Computed values

[hybrid DFT (HSE06)] vanadium disulfide (space group P4_2/mnm): lowest ω_opt(Γ) (< 0 if imaginary) = 53.06 cm⁻¹
[DFT (PBEsol)] Ba3Mg3Sb2AsH3 (space group R3): formation enthalpy = -0.8 eV atom⁻¹
[PET-OMat-S (machine-learned potential)] paramontroseite vanadium dioxide, [001], [100] shear strain component = +1.8% (remark: doubtful: it relaxed to a cell whose proportions differ from the given one's by over 8%): energy relative to the unstrained structure = 0.618 meV/atom, τ = 0.856 GPa
[DFT (r2SCAN)] chalcopyrite cadmium silicon phosphide, ε = +3.6% along [110], all other strain components zero: lowest ω_opt(Γ) (< 0 if imaginary) = 69.37 cm⁻¹, direction-averaged optical dielectric constant = 9.739, mean long-wavelength refractive index = 3.121 [experimental value: unstrained CdSiP2 (I-42d): refractive index 3.414 (at 632.8 nm, in the basal plane, 300 K)]